Y4Ga2O9 in P2_1/c
functional: MPB, on r²SCAN with the gap of HSE06
minimum center-to-center spacing of two waveguides at a wavelength of 450 nm: 986 nm

CsNa2BN2 in I4/mmm, gap: own, wavelength: 450, height: 90
functional: MPB, on r²SCAN with the gap of HSE06
minimum center-to-center spacing of two waveguides at a wavelength of 450 nm: 826 nm

CsPaO3 in Pm-3m, gap: own, wavelength: 450, height: 90
functional: MPB, on r²SCAN
minimum center-to-center spacing of two waveguides at a wavelength of 450 nm: 615 nm

CaFe2O4-type SrY2O4
functional: MPB, on r²SCAN with the gap of HSE06
minimum center-to-center spacing of two waveguides at a wavelength of 450 nm: 894 nm

Ta2Mo2O11 in R-3m
functional: MPB, on r²SCAN+rVV10 with the gap of HSE06
minimum center-to-center spacing of two waveguides at a wavelength of 450 nm: 688 nm

Y4Zr3O12 in P-1, gap: G0W0, wavelength: 450, height: 90
functional: MPB, on r²SCAN with the gap of G0W0@r²SCAN
minimum center-to-center spacing of two waveguides at a wavelength of 450 nm: 844 nm